Calculated properties

Ti3Pt4Si4 (space group No. 71) by LAK -> density of states within about 0.4 eV of the Fermi level 0.448 states/eV per atom
Cd3Zn2Se3TeS (space group Cm) by DFT-r2SCAN -> hole mass (harmonic mean over directions) 0.524 m_e, energy of mixing from Cd3Zn2Se3Te2 and Cd3Zn2Se3S2 in the Cm structure 12.62 meV/atom
IrAg2CuAl4 (space group No. 156), (11-20)-oriented surface, t_film = 6.3 Å by DFT (LDA) (remark: doubtful: the cells may differ in a second way, such as a distortion that only some of them made, so their differences needn't come from the stated change) -> density of states within about 0.2 eV of the Fermi level 0.456 states/eV per atom
W2TiSiC4 (space group No. 156) by DFT-r2SCAN -> calculated band gap 0.00 eV
CaCuSn (space group P31m), neutral Sn vacancy, 27-atom cell, from the pure elements by r2SCAN+SOC (remark: doubtful: it includes the strain energy of another functional's geometry) -> formation energy 1.80 eV
Ni3Cu4 (space group No. 139), neutral H(i) defect, copper-rich, 35 atoms/cell by r2SCAN+rVV10 (remark: doubtful: it includes the strain energy of another functional's geometry) -> formation energy 0.05 eV
Hf3RhAu2Al3 (space group No. 189) by DFT-PBEsol -> elastic constant C33 224.6 GPa, elastic constant C44 101.2 GPa, Poisson's ratio (Hill average) 0.302, longitudinal speed of sound in a polycrystal 4.668 km/s, transverse speed of sound in a polycrystal 2.487 km/s, elastic Debye temperature 319.4 K
Ti4NbGe3 (space group No. 140), (101)-oriented surface, t_film = 6.8 Å by DFT-PBEsol -> work function 3.83 eV
Nb8RuIr3Co12 (space group No. 166) by SevenNet-l3i5 (machine-learned potential) -> bulk modulus 247 GPa
Mo2SSeTe2 (space group No. 6), neutral Cu(i) defect, 36-site supercell, all Δμ = 0 relative to the elemental phases by rVV10 -> formation energy 1.30 eV
NbRhSb (space group No. 216), (110)-oriented surface, t_film = 4.3 Å by DFT-r2SCAN -> electron affinity 4.25 eV
MnRuBi4 (space group No. 10) by DFT-r2SCAN -> mean distance from Bi to its 4 nearest neighbours 2.880 Å